DFT results

At the PBEsol+DMFT level, ZnNi2V2O8 (space group Cmce) shows a largest lasting magnetic moment of any d shell in the paramagnetic regime of 1.841 μ_B and a largest unscreened (instantaneous) d-shell local moment of 1.890 μ_B.
At the PBEsol+DMFT level, LaFe2Al (space group R-3m, #166) shows a largest lasting magnetic moment of any d shell in the paramagnetic regime of 1.403 μ_B, a largest unscreened (instantaneous) d-shell local moment of 2.162 μ_B and a QP mass enhancement of 3.392.
According to PBEsol+DMFT, Tl2MnCl5Br (space group I4mm, #107) has a largest lasting magnetic moment of any d shell in the paramagnetic regime of 3.239 μ_B and a largest unscreened (instantaneous) d-shell local moment of 3.450 μ_B.
At the PBEsol+DMFT level, NbNi2Si2 (space group I4/mmm, #139) shows a largest lasting magnetic moment of any d shell in the paramagnetic regime of 0.127 μ_B, a largest unscreened (instantaneous) d-shell local moment of 1.741 μ_B and a QP mass enhancement of 1.173.
At the PBEsol+DMFT level, CaYRh4 (space group F-43m, #216) shows a largest lasting magnetic moment of any d shell in the paramagnetic regime of 0.095 μ_B, a largest unscreened (instantaneous) d-shell local moment of 1.211 μ_B and a QP mass enhancement of 1.185.
At the PBEsol+DMFT level, CoCu5 (space group P4/mmm, #123) (+2.25% strain along [001], no Poisson relaxation) shows a largest lasting magnetic moment of any d shell in the paramagnetic regime of 1.238 μ_B, a largest unscreened (instantaneous) d-shell local moment of 1.702 μ_B and a QP mass enhancement of 3.349.
According to PBEsol+DMFT, HfRuRhGa (space group F-43m) has a largest lasting magnetic moment of any d shell in the paramagnetic regime of 0.000 μ_B, a largest unscreened (instantaneous) d-shell local moment of 1.429 μ_B and a QP mass enhancement of 1.102.
According to PBEsol+DMFT, WC-type molybdenum phosphide has a largest lasting magnetic moment of any d shell in the paramagnetic regime of 0.077 μ_B, a largest unscreened (instantaneous) d-shell local moment of 1.719 μ_B and a QP mass enhancement of 1.104.
At the PBEsol+DMFT level, Mg2PtRhCu4 (space group I4/mmm, #139) shows a largest lasting magnetic moment of any d shell in the paramagnetic regime of 0.054 μ_B, a largest unscreened (instantaneous) d-shell local moment of 0.998 μ_B and a QP mass enhancement of 1.049.
According to PBEsol+DMFT, titanium arsenide (space group P63/mmc, #194) (+4.5% strain along [11-20], no Poisson relaxation) has a largest lasting magnetic moment of any d shell in the paramagnetic regime of 0.131 μ_B, a largest unscreened (instantaneous) d-shell local moment of 1.618 μ_B and a QP mass enhancement of 1.219.
According to PBEsol+DMFT, VMnAl2 (space group F-43m, #216) has a largest lasting magnetic moment of any d shell in the paramagnetic regime of 0.107 μ_B and a largest unscreened (instantaneous) d-shell local moment of 1.964 μ_B.
According to PBEsol+DMFT, dicobalt silicide (space group P-62m, #189) has a largest lasting magnetic moment of any d shell in the paramagnetic regime of 0.416 μ_B, a largest unscreened (instantaneous) d-shell local moment of 1.449 μ_B and a QP mass enhancement of 1.758.
At the PBEsol+DMFT level, CdMnTe2 (space group Pmm2, #25) (remark: not the ground state) shows a largest lasting magnetic moment of any d shell in the paramagnetic regime of 4.820 μ_B and a largest unscreened (instantaneous) d-shell local moment of 4.839 μ_B.
At the PBEsol+DMFT level, AuNiSb (space group F-43m) shows a largest lasting magnetic moment of any d shell in the paramagnetic regime of 0.077 μ_B, a largest unscreened (instantaneous) d-shell local moment of 0.957 μ_B and a QP mass enhancement of 1.240.
According to PBEsol+DMFT, HfTiIn (space group P4/nmm, #129) has a largest lasting magnetic moment of any d shell in the paramagnetic regime of 0.249 μ_B, a largest unscreened (instantaneous) d-shell local moment of 1.651 μ_B and a QP mass enhancement of 1.156.
According to PBEsol+DMFT, Sn3TiS2Se3 (space group P3m1, #156) has a largest lasting magnetic moment of any d shell in the paramagnetic regime of 0.463 μ_B, a largest unscreened (instantaneous) d-shell local moment of 1.654 μ_B and a QP mass enhancement of 1.325.